Computed values

At the HSE level, an O vacancy in the interfacial region between an amorphous Al$_2$O$_3$ film and the ZnO(11$\bar{2}$0) substrate (5.5 Å from interface 1 on the ZnO side, site with 4 Zn neighbors) (remark: one site in one model; this method missed its lab check; includes rebonding) shows a mass-weighted structural difference between the equilibrium geometries in charge states +2 and 0 of 12.1 amu^½ Å.

At the HSE level, Mo$_{\mathrm{Si}}$ in 3C-SiC (net spin moment: 1 μB for charge +1, 2 μB for charge 0) shows a generalised configuration coordinate offset ΔQ between the +1 and 0 charge states of 0.59 amu^½ Å and a peak atomic displacement for the +1/0 charge-state pair of 0.05 Å.

According to HSE, an extra hydrogen atom in an interstitial position near the boundary between Al$_2$O$_3$ (amorphous) and In$_2$O$_3$(001) (bixbyite) (0.6 Å from interface 2 in a-Al$_2$O$_3$, bonded to 1 O for q = +1 and to 2 Al for q = -1) (remark: one site in one model; one charge is only metastable; this method missed its lab check; includes rebonding) has a mass-weighted structural difference between the equilibrium geometries in charge states +1 and 0 of 7.4 amu^½ Å.

According to HSE, O_i near the Al$_2$O$_3$/Al$_{0.25}$Ga$_{0.75}$N(0001) interface (5.9 Å into the Al0.25Ga0.75N from interface 1, the Ga face, (0001), of Al0.25Ga0.75N against Al2O3, bonded to 1 Al + 3 Ga at charge +2, bonded to 1 Al + 2 Ga at charge -2) (remark: one site in one model; its depth differs with its charge; this method missed its lab check; includes rebonding) has a mass-weighted structural difference between the equilibrium geometries in charge states 0 and -2 of 13.2 amu^½ Å.

At the DD-r2SCAN level, Se$_{\mathrm{O}}$ in ZnO (net spin moment: 0 μB for charge +2, 1 μB for charge +1) shows a generalised configuration coordinate offset ΔQ between the +2 and +1 charge states of 9.16 amu^½ Å and a peak atomic displacement for the +2/+1 charge-state pair of 0.98 Å.

At the r²SCAN level, Sc on Hf's site next to interstitial Cu in monoclinic HfO2 in P21/c (net spin 0 μB at charge 0 and 1 μB at charge -1, in a metastable form at charge 0) (remark: one charge is never the lowest (negative U)) shows a generalised configuration coordinate offset ΔQ between the 0 and -1 charge states of 2.88 amu^½ Å and a peak atomic displacement for the 0/-1 charge-state pair of 0.18 Å.

According to HSE, N on O's site near the interface of amorphous Al2O3 on amorphous InGaZnO4 (0.4 Å into the amorphous Al2O3 from interface 2, at a site bonded to 2 Al + 2 In) (remark: one site in one model; includes a wider rearrangement of the stack; an unsure charge correction; this method missed its lab check; includes rebonding) has a mass-weighted structural difference between the equilibrium geometries in charge states +4 and +2 of 14.1 amu^½ Å.

According to HSE, Al$_{\mathrm{Ti}}$ in tetragonal SrTiO$_3$ in I4/mcm, #140 (net spin moment: 1 μB for charge 0, 0 μB for charge -1) (remark: one charge is never the lowest (negative U); depends on the cell's size; may include a distortion of the host itself) has a generalised configuration coordinate offset ΔQ between the 0 and -1 charge states of 2.65 amu^½ Å and a peak atomic displacement for the 0/-1 charge-state pair of 0.15 Å.

At the HSE level, an O vacancy near the interface of HfO2/SiO2 on Si(001) (model 2) (3.1 Å into amorphous HfO$_2$ from interface 3 (the second SiO$_2$/HfO$_2$ interface), site bonded to 3 Hf) (remark: one site in one model; not converged with the cell's size; this method missed its lab check; includes rebonding) shows a mass-weighted structural difference between the equilibrium geometries in charge states +1 and 0 of 22.1 amu^½ Å.

At the HSE level, V$_{\mathrm{As}}$ in AlAs (net spin moment: 0 μB for charge +3, 1 μB for charge +2) (remark: one charge is never the lowest (negative U)) shows a generalised configuration coordinate offset ΔQ between the +3 and +2 charge states of 3.69 amu^½ Å and a peak atomic displacement for the +3/+2 charge-state pair of 0.33 Å.

According to r²SCAN, the (N$_{\mathrm{O}}$–H$_{\mathrm{i}}$) defect complex in monoclinic Ga$_2$O$_3$ (on O bonded to 3 Ga at 1.87 Å on average, magnetization 1 μB per cell at charge +1 and 0 μB per cell at charge 0, not the lowest-energy form at charge 0) (remark: one charge is never the lowest (negative U)) has a generalised configuration coordinate offset ΔQ between the +1 and 0 charge states of 1.94 amu^½ Å and a peak atomic displacement for the +1/0 charge-state pair of 0.20 Å.

At the r²SCAN level, Ge on Si's site next to interstitial Si in diamond cubic Si in Fd-3m (net spin 0 μB at charge +2 and 1 μB at charge +1) (remark: one charge is never the lowest (negative U)) shows a generalised configuration coordinate offset ΔQ between the +2 and +1 charge states of 2.86 amu^½ Å and a peak atomic displacement for the +2/+1 charge-state pair of 0.47 Å.

At the HSE level, Y$_{\mathrm{In}}$ in bixbyite In$_2$O$_3$ in Ia$\bar{3}$, #206 (In site with 6 O ligands, mean bond length 2.19 Å, net spin moment 1 μB when the charge is +1 and 0 μB when it is 0) shows a generalised configuration coordinate offset ΔQ between the +1 and 0 charge states of 2.87 amu^½ Å and a peak atomic displacement for the +1/0 charge-state pair of 0.25 Å.

At the HISS level, the (C$_{\mathrm{Si}}$–Ge$_{\mathrm{Si}}$) defect complex in β-Si$_3$N$_4$ (net spin moment: 1 μB for charge -1, 0 μB for charge -2) shows a generalised configuration coordinate offset ΔQ between the -1 and -2 charge states of 2.30 amu^½ Å and a peak atomic displacement for the -1/-2 charge-state pair of 0.39 Å.

At the HSE level, La on Al's site next to a vacancy of O in α-Al2O3 in R-3c (net spin 0 μB at charge +2 and 1 μB at charge +1, in a metastable form at charge +1) shows a generalised configuration coordinate offset ΔQ between the +2 and +1 charge states of 1.90 amu^½ Å and a peak atomic displacement for the +2/+1 charge-state pair of 0.20 Å.

At the HISS level, the (In$_{\mathrm{Ga}}$–V$_{\mathrm{Ga}}$) defect complex in GaN (net spin moment: 3 μB for charge 0, 2 μB for charge -1) (remark: the spin is unsure) shows a generalised configuration coordinate offset ΔQ between the 0 and -1 charge states of 1.96 amu^½ Å and a peak atomic displacement for the 0/-1 charge-state pair of 0.12 Å.

According to r²SCAN, Cr$_{\mathrm{Sn}}$ in rutile SnO$_2$ in P4$_2$/mnm, #136 (net spin moment: 2 μB for charge 0, 3 μB for charge -1) has a generalised configuration coordinate offset ΔQ between the 0 and -1 charge states of 0.99 amu^½ Å and a peak atomic displacement for the 0/-1 charge-state pair of 0.08 Å.

At the HSE level, Mn$_{\mathrm{Zr}}$ in m-ZrO$_2$ (net spin moment: 1 μB for charge +2, 2 μB for charge +1) (remark: the spin is unsure; may be a broken-symmetry spin state) shows a generalised configuration coordinate offset ΔQ between the +2 and +1 charge states of 2.36 amu^½ Å and a peak atomic displacement for the +2/+1 charge-state pair of 0.26 Å.

At the r²SCAN level, Al$_{\mathrm{Hf}}$ in HfZrO$_4$ in Pc, #7 (net spin moment: 1 μB for charge 0, 0 μB for charge -1) (remark: the same atoms are lower as another defect) shows a generalised configuration coordinate offset ΔQ between the 0 and -1 charge states of 2.68 amu^½ Å and a peak atomic displacement for the 0/-1 charge-state pair of 0.18 Å.

At the HSE level, F on O's site next to Li on Zn's site in InGaZnO4 in P2/m (with its cations ordered, on the O site with 3 In + 1 Zn neighbours at a mean 2.12 Å, net spin 1 μB at charge +1 and 0 μB at charge 0, in a metastable form at charge +1) shows a generalised configuration coordinate offset ΔQ between the +1 and 0 charge states of 2.69 amu^½ Å and a peak atomic displacement for the +1/0 charge-state pair of 0.14 Å.

At the HISS level, F$_{\mathrm{As}}$ in GaAs (net spin moment: 0 μB for charge +2, 1 μB for charge +1) (remark: one charge is never the lowest (negative U)) shows a generalised configuration coordinate offset ΔQ between the +2 and +1 charge states of 4.95 amu^½ Å and a peak atomic displacement for the +2/+1 charge-state pair of 0.53 Å.

At the HSE06+D3(BJ) level, interstitial hydrogen near the interface between amorphous HfO$_2$ and monolayer MoS$_2$ (0.3 Å into monolayer MoS$_2$ from interface 1, bonded to 1 O in charge state +1 and to 1 Hf in charge state -1) (remark: one site in one model; a metastable level; its depth differs with its charge; this method missed its lab check; includes rebonding) shows a mass-weighted structural difference between the equilibrium geometries in charge states 0 and -1 of 8.0 amu^½ Å.

At the DD-r2SCAN level, Re$_{\mathrm{C}}$ in cubic diamond (C) (net spin moment: 2 μB for charge +1, 1 μB for charge 0) shows a generalised configuration coordinate offset ΔQ between the +1 and 0 charge states of 0.19 amu^½ Å and a peak atomic displacement for the +1/0 charge-state pair of 0.01 Å.

According to r²SCAN, Tc$_{\mathrm{Al}}$ in AlN (net spin moment: 1 μB for charge +1, 0 μB for charge 0) has a generalised configuration coordinate offset ΔQ between the +1 and 0 charge states of 1.44 amu^½ Å and a peak atomic displacement for the +1/0 charge-state pair of 0.12 Å.

At the HSE06+D3(BJ) level, interstitial hydrogen near the interface between amorphous HfO$_2$ and monolayer WS$_2$ (5.6 Å from interface 2 in a-HfO$_2$, bonded to 1 O for q = +1 and to 3 Hf for q = -1) (remark: one site in one model; one charge is only metastable; its depth differs with its charge; this method missed its lab check; includes rebonding) shows a mass-weighted structural difference between the equilibrium geometries in charge states +1 and -1 of 10.2 amu^½ Å.

At the HISS level, the (Mg$_{\mathrm{Si}}$–Li$_{\mathrm{i}}$) defect complex in alpha-quartz SiO$_2$ in P3$_2$21, #154 (net spin moment: 1 μB for charge 0, 0 μB for charge -1) shows a generalised configuration coordinate offset ΔQ between the 0 and -1 charge states of 2.16 amu^½ Å and a peak atomic displacement for the 0/-1 charge-state pair of 0.19 Å.

At the HISS level, P$_{\mathrm{S}}$ in sphalerite (ZnS) (net spin moment: 1 μB for charge 0, 0 μB for charge -1) shows a generalised configuration coordinate offset ΔQ between the 0 and -1 charge states of 2.72 amu^½ Å and a peak atomic displacement for the 0/-1 charge-state pair of 0.22 Å.

According to HISS, Pb$_{\mathrm{Mg}}$ in MgO (net spin moment: 0 μB for charge +2, 1 μB for charge +1) has a generalised configuration coordinate offset ΔQ between the +2 and +1 charge states of 1.22 amu^½ Å and a peak atomic displacement for the +2/+1 charge-state pair of 0.12 Å.

At the r²SCAN level, interstitial H in zinc-blende GaP in F-43m (net spin 1 μB at charge 0 and 0 μB at charge -1, in a metastable form at charge -1) (remark: one charge is never the lowest (negative U)) shows a generalised configuration coordinate offset ΔQ between the 0 and -1 charge states of 2.35 amu^½ Å and a peak atomic displacement for the 0/-1 charge-state pair of 0.23 Å.

At the HSE level, N substituting for O near the SiO$_2$/GaN interfaces on both polar faces (a-SiO$_2$/GaN(0001) Ga-face, interface 1, 1.3 Å into the a-SiO$_2$, site bonded to 1 Ga and 1 Si) (remark: one site in one model; includes a wider rearrangement of the stack; not converged with the cell's size; this method missed its lab check; includes rebonding) shows a mass-weighted structural difference between the equilibrium geometries in charge states +3 and 0 of 21.7 amu^½ Å.

According to DD-r2SCAN, Co$_{\mathrm{Ti}}$ in rutile TiO$_2$ in P4$_2$/mnm, #136 (net spin moment: 4 μB for charge -1, 3 μB for charge -2) (remark: the spin is unsure; depends on the cell's size) has a generalised configuration coordinate offset ΔQ between the -1 and -2 charge states of 1.65 amu^½ Å and a peak atomic displacement for the -1/-2 charge-state pair of 0.08 Å.

At the r²SCAN level, a vacancy of O in alpha-SnO in P4/nmm (net spin 1 μB at charge +1 and 0 μB at charge 0) (remark: one charge is never the lowest (negative U)) shows a generalised configuration coordinate offset ΔQ between the +1 and 0 charge states of 3.34 amu^½ Å and a peak atomic displacement for the +1/0 charge-state pair of 0.15 Å.